DFT results

crystal  symmetry  theory  volume per atom [Å³ per atom]
NdCoC2  Amm2  r2SCAN meta-GGA  13